First-principles data

Task: estimate the PBE0-D3(BJ)/SMD//B3LYP-D4 with 12 explicit outer waters result for inner-sphere complex formation in water ([Y(H$_2$O)$_8$]³⁺ + Br⁻ ⇌ [YBr(H$_2$O)$_7$]²⁺ + H$_2$O) (remark: the same calculation in ωB97M-V/SMD missed its lab check; the method's mean absolute error on like measurements is 3.3 log units; a species may have a lower form).
Answer: base-10 logarithm of the binding constant K at 25 °C -1.9

Q: What does PBE0-D3(BJ)/SMD//B3LYP-D4 with no outer waters give for the displacement of one H$_2$O from [Ce(H$_3$SiO$_4$)(H$_2$O)$_7$]²⁺(aq) by H$_3$SiO$_4$⁻(aq) to form [Ce(H$_3$SiO$_4$)$_2$(H$_2$O)$_6$]⁺(aq) (ligand, in any protonation state: silicate) (remark: the same calculation in ωB97M-V/SMD missed its lab check; the method's mean absolute error on like measurements is 10.0 log units)?
A: The base-10 logarithm of the binding constant K at 25 °C is 10.2.